DFT results

PET-OMat-S+D3(BJ) (machine-learned potential) run on C6H4ClNO2 (space group P1), at 2 GPa (remark: without LO-TO splitting) finished: highest zone-center phonon = 3180 cm-1
PET-OMat-S (machine-learned potential) run on ordered Sn₁.₅Si₁.₅N₄ (space group R3) (remark: without LO-TO splitting) finished: highest zone-center phonon = 920 cm-1